| crystal | system | functional | minimum La–C interatomic distance in charge state +2 [angstrom] | La dopant offset from the lattice site at q = +2 [angstrom] | minimum La–C interatomic distance in charge state +1 [angstrom] | La dopant offset from the lattice site at q = +1 [angstrom] | minimum La–C interatomic distance in charge state 0 [angstrom] | La dopant offset from the lattice site at q = 0 [angstrom] |
|---|---|---|---|---|---|---|---|---|
| 4H-SiC | La<sub>Si</sub>, lattice site of multiplicity 2 and Wyckoff letter a, bonded to 4 C, bond lengths averaging 1.88 Å | HSE06 | 2.28 | 0.12 | 2.29 | 0.19 | 2.29 | 0.21 |